DFT results

- Ga0.15Ge0.3Se0.55 glass: r²SCAN+rVV10 (remark: a learned potential made the glass) density 4.67 g cm⁻³
- Ta0.54Nb0.27Ge0.19O2.405 glass: r²SCAN+rVV10 (remark: a learned potential made the glass) density 6.101 g cm⁻³, modulus of elasticity in tension 78.151 GPa, avg. CN of cations 5.315, average bond length 1.924 angstrom, formation energy -2.749 eV atom⁻¹
- amorphous In39Sn38Ga23 oxide: r²SCAN+rVV10 (remark: a learned potential made the glass) density 6.49 g cm⁻³
- Si0.65Y0.35O1.825 glass: r²SCAN+rVV10 (remark: a learned potential made the glass) density 3.449 g cm⁻³, modulus of elasticity in tension 89.571 GPa, avg. CN of cations 4.923, average bond length 1.959 angstrom, formation energy -3.276 eV atom⁻¹
- Ti0.38Zr0.33Nb0.29O2.145 glass: r²SCAN+rVV10 (remark: a learned potential made the glass) density 4.689 g cm⁻³, modulus of elasticity in tension 116.708 GPa, avg. CN of cations 5.995, average bond length 2.026 angstrom, formation energy -3.272 eV atom⁻¹
- Zn0.4In0.34Sn0.26O1.43 glass: r²SCAN+rVV10 (remark: a learned potential made the glass) density 6.44 g cm⁻³
- amorphous As22Si12Te52.8Se13.2: a learned potential density 4.792 g cm⁻³, atomic number density ρ0 29.552 atoms/nm³, average coordination number Z 2.544
- amorphous Nb63Ti37 oxide: r²SCAN+rVV10 (remark: a learned potential made the glass) density 4.29 g cm⁻³
- amorphous Hf66Ta28Ti6 oxide: r²SCAN+rVV10 (remark: a learned potential made the glass) density 8.533 g cm⁻³, modulus of elasticity in tension 136.206 GPa, avg. CN of cations 6.162, average bond length 2.064 angstrom, formation energy -3.484 eV atom⁻¹
- non-crystalline Fe0.61Ta0.2Cr0.19: r2SCAN (remark: a learned potential made the glass) density 10.002 g cm⁻³, average atomic coordination 12.705, average bond length 2.690 angstrom, formation energy 0.220 eV atom⁻¹
- Ge0.3Te0.26Se0.16S0.28 glass: r²SCAN+rVV10 (remark: a learned potential made the glass) density 4.107 g cm⁻³, modulus of elasticity in tension 17.938 GPa, average atomic coordination 2.610, average bond length 2.415 angstrom, formation energy -0.146 eV atom⁻¹
- Si0.74P0.26O2.13 glass: r²SCAN+rVV10 (remark: a learned potential made the glass) density 2.303 g cm⁻³, modulus of elasticity in tension 61.827 GPa, avg. CN of cations 4.032, average bond length 1.602 angstrom, formation energy -2.759 eV atom⁻¹
- Si0.71Ba0.19P0.1O1.86 glass: r²SCAN+rVV10 (remark: a learned potential made the glass) density 3.12 g cm⁻³
- Si0.69Ti0.13B0.11Al0.07O1.91 glass: r²SCAN+rVV10 (remark: a learned potential made the glass) density 2.41 g cm⁻³
- Al0.66Y0.21Ta0.13O1.63 glass: a learned potential density 4.391 g cm⁻³, atomic number density ρ0 80.799 atoms/nm³, cation coordination number (average) 5.107
- non-crystalline Co0.81Ta0.19: r2SCAN (remark: a learned potential made the glass) density 11.210 g cm⁻³, average atomic coordination 12.505, average bond length 2.589 angstrom, formation energy 0.063 eV atom⁻¹
- Ge0.38Te0.15S0.47 glass: r²SCAN+rVV10 (remark: a learned potential made the glass) density 3.670 g cm⁻³, modulus of elasticity in tension 23.340 GPa, average atomic coordination 2.733, average bond length 2.352 angstrom, formation energy -0.180 eV atom⁻¹
- Bi0.63Nb0.25Al0.12O1.75 glass: r²SCAN+rVV10 (remark: a learned potential made the glass) density 7.009 g cm⁻³, modulus of elasticity in tension 55.814 GPa, avg. CN of cations 5.259, average bond length 2.165 angstrom, formation energy -2.032 eV atom⁻¹
- amorphous Si51La34B15 oxide: r²SCAN+rVV10 (remark: a learned potential made the glass) density 3.999 g cm⁻³, modulus of elasticity in tension 67.406 GPa, avg. CN of cations 4.973, average bond length 2.047 angstrom, formation energy -3.212 eV atom⁻¹
- non-crystalline Ni0.74B0.26: r2SCAN (remark: a learned potential made the glass) density 8.241 g cm⁻³, average atomic coordination 11.743, average bond length 2.346 angstrom, formation energy -0.122 eV atom⁻¹
- Pb0.46Ga0.4Te0.14O1.34 glass: r²SCAN+rVV10 (remark: a learned potential made the glass) density 6.80 g cm⁻³
- Si0.81Zr0.19O2 glass: r²SCAN+rVV10 (remark: a learned potential made the glass) density 2.746 g cm⁻³, modulus of elasticity in tension 61.903 GPa, avg. CN of cations 4.160, average bond length 1.705 angstrom, formation energy -3.066 eV atom⁻¹
- SiCaOxNy glass (Si:Ca = 83:17, O:N = 39:61): r²SCAN+rVV10 (remark: a learned potential made the glass) density 2.833 g cm⁻³, modulus of elasticity in tension 147.773 GPa, avg. CN of cations 4.352, average bond length 1.895 angstrom, formation energy -1.827 eV atom⁻¹
- Ti0.3Mg0.28Zr0.23N0.19 glass: r2SCAN (remark: a learned potential made the glass) density 4.216 g cm⁻³, average atomic coordination 11.183, average bond length 2.910 angstrom, formation energy -0.501 eV atom⁻¹